Simulation summary

[HSE06+SOC] amorphous Ti₀.₅₀(Si,Ge)0.50 contact to Si₀.₅Ge₀.₅ with Ge replaced by Se in the film (site 12 of wide sample 7, neighbors: 4 Ti, 2 Ge): segregation energy from the bulk = -2.39 eV, shift of the electron barrier = -0.0831 eV
[r2SCAN (VASP, relaxed)] Se-doped a-Ti₀.₅₀Si₀.₅₀/Si contact (sample 24, dopant on Si site 12 in the film, coordination 5 Ti + 3 Si): segregation energy from the bulk = -1.21 eV, shift of the electron barrier = 0.0453 eV, volume added by the dopant = 7.60 Å³
[r2SCAN (VASP, relaxed, spin orbit: False)] Sb for Ge in the film (site 9, with 4 Ti, 1 Ge and 1 Si as neighbours) at a contact of amorphous Ti0.50(Si,Ge)0.50 on Si0.5Ge0.5, wide sample 6: segregation energy from the bulk = -1.50 eV, shift of the electron barrier = 0.0124 eV, volume added by the dopant = 5.82 Å³
[r2SCAN (VASP, relaxed)] P for Si in the film (site 4, with 2 Ti, 1 Ge and 2 Si as neighbours) at a contact of amorphous Ti0.50(Si,Ge)0.50 on Si0.5Ge0.5, sample 11: segregation energy from the bulk = -1.33 eV, shift of the electron barrier = 0.0439 eV, volume added by the dopant = -14.1 Å³
[PET-MAD (a learned potential, unrelaxed)] Ga for Si in the film (site 2, with 4 Ti and 2 Si as neighbours) at a contact of amorphous Ti0.33(Si,Ge)0.67 on Si0.5Ge0.5, sample 4: segregation energy from the bulk = 0.103 eV
[r2SCAN (VASP, relaxed)] B-doped a-Ti₀.₃₃Si₀.₆₇/Si contact (sample 3, dopant on Si site 3 in the film, coordination 2 Ti + 4 Si): segregation energy from the bulk = -0.367 eV, shift of the electron barrier = 0.0337 eV, volume added by the dopant = -1.15 Å³
[HSE06+SOC] Ga-doped a-Ti₀.₅₀Si₀.₅₀/Si contact (sample 15, dopant on Si site 7 in the film, coordination 7 Ti + 1 Si): segregation energy from the bulk = -1.03 eV, shift of the electron barrier = -0.037 eV
[PET-MAD (a learned potential, unrelaxed)] a-Ti₀.₃₃(Si,Ge)0.67/Si₀.₅Ge₀.₅ contact sample 2 with interstitial In in the film (site 1, neighbors: 3 Ti, 5 Ge, 4 Si): segregation energy from the bulk = 0.275 eV
[HSE06+SOC] Sn-doped a-Ti₀.₅₀Si₀.₅₀/Si contact (sample 15, dopant on Si site 7 in the film, coordination 7 Ti + 1 Si): segregation energy from the bulk = -0.288 eV, shift of the electron barrier = -0.0339 eV
[r2SCAN (VASP, relaxed)] sample 1 of silicon contacted by amorphous Ti₀.₃₃Si₀.₆₇ with the Si atom at site 1 of plane 1 (adjacent to 2 Ti and 3 Si) replaced by S: segregation energy from the bulk = -1.41 eV, shift of the electron barrier = -0.235 eV, volume added by the dopant = 0.470 Å³
[PET-MAD (a learned potential, unrelaxed)] In for Si in plane 3 (site 4, with 4 Si as neighbours) at a contact of amorphous Ti0.50Si0.50 on Si, sample 17: segregation energy from the bulk = -1.10 eV
[HSE06+SOC] P for Si in plane 2 (site 2, with 1 Zr and 4 Si as neighbours) at a contact of amorphous Zr0.50Si0.50 on Si, sample 2: segregation energy from the bulk = -0.695 eV, shift of the electron barrier = -0.150 eV
[r2SCAN (VASP, relaxed)] sample 3 of germanium contacted by amorphous Ni₀.₅₀Ge₀.₅₀ with the Ge atom at site 4 of plane 1 (adjacent to 2 Ni and 2 Ge) replaced by Al: segregation energy from the bulk = -0.341 eV, shift of the electron barrier = 0.193 eV, volume added by the dopant = -0.932 Å³
[PET-MAD (a learned potential, unrelaxed)] As for Si in plane 1 (site 1, with 2 Ti and 3 Si as neighbours) at a contact of amorphous Ti0.50Si0.50 on Si, wide sample 1: segregation energy from the bulk = -0.699 eV
[HSE06+SOC] Al in place of Ge in the film of an a-Ti₀.₅₀(Si,Ge)0.50-on-Si₀.₅Ge₀.₅ contact (site 17 of wide sample 3, coordination 5 Ti + 1 Ge + 3 Si): segregation energy from the bulk = -0.65 eV, shift of the electron barrier = 0.00817 eV
[PET-MAD (a learned potential, unrelaxed)] sample 17 of silicon contacted by amorphous Ti₀.₅₀Si₀.₅₀ with the Si atom at site 3 of plane 1 (adjacent to 4 Ti and 3 Si) replaced by C: segregation energy from the bulk = -0.081 eV
[r2SCAN (VASP, relaxed)] sample 1 of the contact of amorphous Co₀.₅₀Si₀.₅₀ on silicon with Si replaced by B at plane 4, site 2 (4 Si neighbours): segregation energy from the bulk = -0.158 eV, shift of the electron barrier = 0.416 eV, volume added by the dopant = -10.8 Å³
[HSE06+SOC] P for Si in plane 5 (site 3, with 4 Si as neighbours) at a contact of amorphous Ti0.50Si0.50 on Si, wide sample 3: segregation energy from the bulk = -0.349 eV, shift of the electron barrier = -0.387 eV
[PET-MAD (a learned potential, unrelaxed)] S for Ge in plane 1 (site 1, with 1 Ti and 4 Ge as neighbours) at a contact of amorphous Ti0.50Ge0.50 on Ge, sample 3: segregation energy from the bulk = -1.11 eV
[r2SCAN (VASP, relaxed)] a-Ti₀.₆₂(Si,Ge)0.38/Si₀.₅Ge₀.₅ contact sample 1 with interstitial S in the film (site 3, neighbors: 2 Ti, 3 Ge, 1 Si): segregation energy from the bulk = -3.39 eV, shift of the electron barrier = 0.0227 eV, volume added by the dopant = 5.22 Å³
[HSE06+SOC] Al_Si at the a-Ti₀.₅₀Si₀.₅₀/Si contact (plane 4, site 8, 4 Si neighbours, wide sample 7): segregation energy from the bulk = -0.785 eV, shift of the electron barrier = 0.410 eV
[HSE06+SOC] sample 3 of the a-Ti₀.₅₀(Si,Ge)0.50/Si₀.₅Ge₀.₅ contact stack with B-for-Ge substitution in the amorphous layer (site 3, local environment: 5 Ti, 2 Ge): segregation energy from the bulk = -0.233 eV, shift of the electron barrier = -0.0534 eV
[PET-MAD (a learned potential, unrelaxed)] B for Si in plane 4 (site 2, with 4 Si as neighbours) at a contact of amorphous Hf0.50Si0.50 on Si, sample 1: segregation energy from the bulk = 0.0192 eV
[PET-MAD (a learned potential, unrelaxed)] In for Ge in plane 2 (site 4, with 1 Ni and 4 Ge as neighbours) at a contact of amorphous Ni0.50Ge0.50 on Ge, sample 2: segregation energy from the bulk = -0.374 eV
[r2SCAN (VASP, relaxed)] As for Ge in the film (site 3, with 1 Ti and 3 Si as neighbours) at a contact of amorphous Ti0.50(Si,Ge)0.50 on Si0.5Ge0.5, sample 7: segregation energy from the bulk = -1.08 eV, shift of the electron barrier = -0.116 eV, volume added by the dopant = -0.667 Å³
[r2SCAN (VASP, relaxed)] Sb for Si in plane 5 (site 3, with 4 Si as neighbours) at a contact of amorphous Ni0.50Si0.50 on Si, sample 4: segregation energy from the bulk = -0.529 eV, shift of the electron barrier = -1.29 eV, volume added by the dopant = 8.18 Å³